According to hybrid DFT (HSE06), LaScCu2O4 (P-3m1) has a calculated band gap of 3.62 eV.

According to hybrid DFT (HSE06), Na7Ag5Sb4O16 (P2) has a calculated band gap of 1.88 eV.

According to r2SCAN0, PbZn5S4Te2 (R3) has a calculated band gap of 3.90 eV.

According to MS1, Hf2ZrSe3Te3 (P3m1) has a calculated band gap of 0.00 eV.

According to HSE03, Zr2IrNi3Si4 (P-4m2) has a calculated band gap of 0.00 eV.

According to HSE06@PBE, WO3 (P-421m) (sheared by +1.5% between the [110] and [001] axes) has a calculated band gap of 2.80 eV. Measurements on unstrained WO3 (monoclinic, P21/c) find a band gap of 2.8 eV.

According to HSE06@PBE, GeSiO4 (P-421m) (under biaxial strain of +1.6% in the (001) plane, other dimensions fixed) has a calculated band gap of 4.73 eV.

At the SOGGA level, Hg2SSe (R3m) (ordered R3m structure with 50% unlike-atom pairs) shows a calculated band gap of 0.00 eV.

At the hybrid DFT (HSE06) level, Ti3AuIn2 (P4/mmm) shows a calculated band gap of 0.00 eV.

According to hybrid DFT (HSE06), GeSe2 (Fdd2) (+2.4% biaxial strain parallel to (100)) has a calculated band gap of 2.56 eV. Experiment gives unstrained GeSe2 (amorphous) an optical gap of 2.1 eV (298 K).

At the optB88-vdW level, TiSnTaS6 (R3) shows a calculated band gap of 0.00 eV.

According to hybrid DFT (HSE06), CaMgV4O10 (Amm2) has a calculated band gap of 3.33 eV.

According to LC-ωPBE, YWN3 (C2/m) has a calculated band gap of 6.57 eV.

At the DD-r2SCANH+SOC level, C5H4Cl2OS2 (C2/c) (lattice parameters set to C5H4Br2OS2 values) shows a calculated band gap of 5.74 eV.

At the hybrid DFT (HSE06) level, La3CoAlS7 (P63) (ferromagnetic) shows a calculated band gap of 2.10 eV.

According to M11, PbHfSiO5 (C2/c) (+1.5% biaxial strain parallel to (100)) has a calculated band gap of 9.97 eV.